Ga5N2PAs2 [R3m] was studied in HSEsol, where its average DOS within approximately ±0.2 eV of the Fermi level equals 0.050 states/eV per atom.
YGdAl4 [F-43m] was studied in AM05+U, where its average DOS within approximately ±0.2 eV of the Fermi level equals 0.556 states/eV per atom, its DOS spin polarization near E_F equals -20.29 % and its max. atomic spin moment m_s equals 7.014 μB.
Within SOGGA, NbPdS₂ [#166] is found to have an average DOS within approximately ±0.2 eV of the Fermi level of 0.294 states/eV per atom and a mean Fermi speed of 5.106 10⁵ m/s.
CuTiGe [#139] was studied in hybrid DFT (HSE06), where its average DOS within approximately ±0.2 eV of the Fermi level equals 0.256 states/eV per atom.
Hf₃Fe₂Ni [#123] (+1% axial strain in the [100] direction) was studied in hybrid DFT (HSE06), where its average DOS within approximately ±0.2 eV of the Fermi level equals 0.564 states/eV per atom, its strain-induced change in total energy equals 0.978 meV per atom and its σ (uniaxial, tension positive) equals 2.112 GPa.
BaScHg2Al2 [P-3m1] was studied in DFT-PBEsol, where its average DOS within approximately ±0.2 eV of the Fermi level equals 0.536 states/eV per atom, its Hill shear modulus equals 36.14 GPa, its VRH Young's modulus equals 89.71 GPa, its C11 equals 130.7 GPa, its C12 equals 43.61 GPa and its C13 equals 25.88 GPa.
MgAu₂Al [#8] was studied in DFT-PBEsol, where its average DOS within approximately ±0.2 eV of the Fermi level equals 0.228 states/eV per atom, its mean Fermi speed equals 10.45 10⁵ m/s, its Hill shear modulus equals 33.63 GPa, its VRH Young's modulus equals 91.42 GPa, its orientationally averaged unscreened plasma frequency equals 6.690 eV and its direction-averaged ρλ equals 12.82 10⁻¹⁶ Ω m².
TaCr2N [Cmmm] was studied in r2SCAN+rVV10, where its average DOS within approximately ±0.2 eV of the Fermi level equals 0.667 states/eV per atom and its mean Fermi speed equals 3.331 10⁵ m/s.
Within hybrid DFT (HSE06), TiTaMnNi [#216] (same cell size and shape as TiTaMnIr) is found to have an average DOS within approximately ±0.2 eV of the Fermi level of 0.126 states/eV per atom, a DOS spin polarization near E_F of 20.49 % and a max. atomic spin moment m_s of 1.167 μB.
LaNiO₄ [#2] was studied in optB88-vdW, where its average DOS within approximately ±0.2 eV of the Fermi level equals 0.517 states/eV per atom, its DOS spin polarization near E_F equals -82.88 % and its max. atomic spin moment m_s equals 0.511 μB.
HfNbCu [#129] was studied in AM05, where its average DOS within approximately ±0.2 eV of the Fermi level equals 0.793 states/eV per atom.
Within DFT (r2SCAN), AgAuS₂ [#12] (+2% axial strain in the [100] direction) is found to have an average DOS within approximately ±0.2 eV of the Fermi level of 0.083 states/eV per atom.
Ti3In [P4/mmm] was studied in hybrid DFT (HSE06), where its average DOS within approximately ±0.2 eV of the Fermi level equals 0.693 states/eV per atom and its mean Fermi speed equals 4.149 10⁵ m/s.
Within optB88-vdW, MgPbHgSnTe4 [P2/m] is found to have an average DOS within approximately ±0.2 eV of the Fermi level of 0.239 states/eV per atom.
Within DFT-PBEsol, TaSi4C5 [P3m1] is found to have an average DOS within approximately ±0.2 eV of the Fermi level of 0.278 states/eV per atom.
Within DFT (r2SCAN), Hf₂Zr₂P [#164] is found to have an average DOS within approximately ±0.2 eV of the Fermi level of 0.842 states/eV per atom.
Within hybrid DFT (HSE06), LaNi₂Ga [#166] is found to have an average DOS within approximately ±0.2 eV of the Fermi level of 0.567 states/eV per atom and a mean Fermi speed of 5.034 10⁵ m/s.
HfV₂ [#139] was studied in DFT-PBEsol, where its average DOS within approximately ±0.2 eV of the Fermi level equals 1.235 states/eV per atom, its mean Fermi speed equals 2.869 10⁵ m/s, its orientationally averaged unscreened plasma frequency equals 4.679 eV, its Drude ħω_p (ab-plane component) equals 4.965 eV, its Drude plasma frequency for light polarized along c equals 4.048 eV and its direction-averaged ρλ equals 7.711 10⁻¹⁶ Ω m².
Hf2RhPt3 [P4mm] was studied in DFT (LDA), where its average DOS within approximately ±0.2 eV of the Fermi level equals 0.813 states/eV per atom.
V₃Mo₅ [#123] was studied in DFT (LDA), where its average DOS within approximately ±0.2 eV of the Fermi level equals 0.557 states/eV per atom.
Within AM05, Nb₃W₅ [#25] is found to have an average DOS within approximately ±0.2 eV of the Fermi level of 0.783 states/eV per atom.
MoRhNi [#194] (same cell size and shape as TaRhNi) was studied in DFT (r2SCAN), where its average DOS within approximately ±0.2 eV of the Fermi level equals 1.002 states/eV per atom, its DOS spin polarization near E_F equals 54.41 % and its max. atomic spin moment m_s equals 0.606 μB.
Within DFT-PBEsol, ZrV2C2 [R-3m] is found to have an average DOS within approximately ±0.2 eV of the Fermi level of 0.434 states/eV per atom, a Hill shear modulus of 110.4 GPa, a VRH Young's modulus of 283.3 GPa, a C11 of 402.3 GPa, a C12 of 112.0 GPa and a C13 of 130.2 GPa.
CaZnGe [#194] (same cell size and shape as CaZnSi) was studied in optB88-vdW, where its average DOS within approximately ±0.2 eV of the Fermi level equals 0.247 states/eV per atom.
La2NiSi [R3m] was studied in SCAN+rVV10, where its average DOS within approximately ±0.2 eV of the Fermi level equals 0.622 states/eV per atom and its mean Fermi speed equals 2.986 10⁵ m/s.
Within DFT-PBEsol, B2 TiRu [Pm-3m] (+2.25% shear strain between [001] and [110]) is found to have an average DOS within approximately ±0.2 eV of the Fermi level of 0.252 states/eV per atom, a mean Fermi speed of 7.334 10⁵ m/s, a strain-induced change in total energy of 2.006 meV per atom and a τ_shear of 2.045 GPa.
LaPdSi [#187] was studied in hybrid DFT (HSE06), where its average DOS within approximately ±0.2 eV of the Fermi level equals 0.555 states/eV per atom, its mean Fermi speed equals 5.095 10⁵ m/s, its Hill shear modulus equals 24.99 GPa, its VRH Young's modulus equals 68.94 GPa, its C11 equals 148.6 GPa and its C12 equals 96.48 GPa.
HfSn3Zr4N2 [Fmmm] (on the lattice of HfTi3Zr4N2) was studied in MS-B86bl (remark: doubtful), where its average DOS within approximately ±0.2 eV of the Fermi level equals 0.504 states/eV per atom.
Mg₂Ir₂P [#127] was studied in TM, where its average DOS within approximately ±0.2 eV of the Fermi level equals 0.519 states/eV per atom.
VCu [Pm-3m] (on the lattice of VRu) was studied in SCAN, where its average DOS within approximately ±0.2 eV of the Fermi level equals 0.744 states/eV per atom and its mean Fermi speed equals 1.967 10⁵ m/s.
Within SCAN, palladium diantimonide [#58] (-1.2% axial strain in the [010] direction) is found to have an average DOS within approximately ±0.2 eV of the Fermi level of 0.346 states/eV per atom, a strain-induced change in total energy of 1.500 meV per atom and a σ (uniaxial, tension positive) of -1.841 GPa.
InNiBi [#216] (same cell size and shape as InNiSb) was studied in DFT (LDA), where its average DOS within approximately ±0.2 eV of the Fermi level equals 0.363 states/eV per atom, its mean Fermi speed equals 8.321 10⁵ m/s and its max. atomic spin moment m_s equals 0.000 μB.